Simulation summary

crystal	system	theory	remark	result
second transition state in the aqueous cleavage of the Si-Si bond of SiH(SiH3)(OH)-SiH3 (a cluster model of silicon) by HF2⁻	3 further explicit waters, etchant at 1 mol/L, associative path; at this point: Si-Si breaks	B3LYP-D4/C-PCM	-	internuclear distance of the scissile Si–Si bond to the leaving group 3.076 Å; modulus of the imaginary frequency ω_i 62 cm⁻¹
hydroxylated (101) face of α-cristobalite SiO2 with 4.9 OH nm⁻² present as single silanols	band of the O-H stretch of hydrogen-bonded OH bonded to Si (the higher in wavenumber of 2 such; one mode per cell) at the reacting site after the step Hf-O-H* + SiCl4 → Hf-O-SiCl3* + HCl (earlier: HfCl4 binds at O-H and loses Cl as HCl, then H2O replaces the grafted group's Cl with OH, releasing HCl (three times)), 1.6 nm² surface cell	DFT (PBEsol)	such values missed their lab check in r2SCAN+rVV10; the product may have lower forms	vibrational frequency in the harmonic approximation 3172 cm⁻¹
amorphous InGaZnO4 with a low mass density of 5.24 g cm⁻³	metal with a share of the trapped electrons at an O vacancy (charge 0)	DFT (r2SCAN)	such values missed their lab check; a learned potential made the glass; some sites aren't minima in HSE06; some sites include a lasting rearrangement of the glass	mean absolute ⁷¹Ga quadrupolar coupling constant C_Q over 24 sites where that atom is Ga 20.3 MHz; min abs(C_Q) of ⁷¹Ga for 24 sites with Ga as that atom 9.5 MHz; ⁷¹Ga nuclear quadrupole coupling constant C_Q (largest absolute value, 24 sites with Ga in that position) 36.5 MHz; std. dev. (1σ) of abs(C_Q) for ⁷¹Ga over 24 sites where the atom is Ga 7.4 MHz
amorphous Si3N4 with surface densities of 4.3 NH2 and 4.3 NH per nm²	reaction N-H* + MoO2Cl2 → N-MoO2Cl* + HCl at a full inhibitor layer of butylamine (bound by BuNH2 → C4H11N*; 1.7 per nm²), surface cell area 1.16 nm²	rev-vdW-DF2//r2SCAN+rVV10	not checked against measurements; an unconfirmed saddle; its edge-sharing tetrahedra may be unusually reactive; one patch of a glass that a learned potential made; the slab has a lower form	transition-state energy referenced to the reactants at infinite separation -1.11 eV; activation barrier from the adsorbed state 0.53 eV